DFT results

film of WSi$_{2}$(101) (I4/mmm) on SiSe$_{2}$(110) (Ibam) by r2SCAN+rVV10 → minimum distance across the interface d$_{min}$ 2.59 angstrom, interface dipole 1.24 eV
film of Au(110) (Fm$\bar{3}$m) on Bi$_{4}$Si$_{3}$O$_{12}$(110) (I$\bar{4}$3d) by r2SCAN+rVV10 → minimum distance across the interface d$_{min}$ 2.23 angstrom, interface dipole 0.446 eV
film of PtSe$_{2}$(0001) (P$\bar{3}$m1) on LaPt$_{2}$(111) (Fd$\bar{3}$m) by r2SCAN+rVV10 → minimum distance across the interface d$_{min}$ 2.32 angstrom, Φ(PtSe$_{2}$) − Φ(LaPt$_{2}$) 1.04 eV
Pm-3m ScPt(110) on P212121 BaSiO3(001) by r2SCAN+rVV10 → minimum distance across the interface d$_{min}$ 2.12 angstrom, interface dipole 3.09 eV
film of Nb(110) (Im$\bar{3}$m) on CuBSe$_{2}$(110) (I$\bar{4}$2d) by r2SCAN+rVV10 → minimum distance across the interface d$_{min}$ 2.16 angstrom, interface dipole 0.442 eV
P-421c Pd4Se(110) on Cc Ga2Se3(010) by r2SCAN+rVV10 → minimum distance across the interface d$_{min}$ 2.41 angstrom, interface dipole -0.108 eV
film of TiAl(110) (P4/mmm) on CdS(110) (F$\bar{4}$3m) by r2SCAN+rVV10 → minimum distance across the interface d$_{min}$ 2.44 angstrom, interface dipole -0.265 eV
film of PtSi(101) (Pnma) on HfSiO$_{4}$(101) (I4$_{1}$/amd) by r2SCAN+rVV10 → minimum distance across the interface d$_{min}$ 1.70 angstrom, interface dipole 0.777 eV